B2 VRu in Pm-3m, Pd_V, 12.5% Pd by PBEsol → average DOS within approximately ±0.4 eV of the Fermi level 1.361 states/eV per atom
Sc2SbSe in C2/m by optPBE-vdW → average DOS within approximately ±0.4 eV of the Fermi level 0.533 states/eV per atom
Ba2As in Pnma, Sn_As, 1 in 8 by HSE06 → average DOS within approximately ±0.4 eV of the Fermi level 0.615 states/eV per atom
Sc3As2Te in P63/mmc by MS-PBEl → average DOS within approximately ±0.4 eV of the Fermi level 0.285 states/eV per atom